With hybrid DFT (HSE06), we obtain for Ba2SiSe2S2 (space group P21/m) a volume of 29.1 Å³/atom.